DFT results

Compound, Space group, Method, Result
MgAl2GeAs4, #82, r2SCAN+rVV10, ρ_calc 3.98 g/cm3; decomposition energy (negative if stable) 34 meV atom⁻¹; cohesive energy of the solid 3.65 eV/atom
NaBeN, #194, DFT (r2SCAN), ρ_calc 2.54 g/cm3; decomposition energy (negative if stable) 77 meV atom⁻¹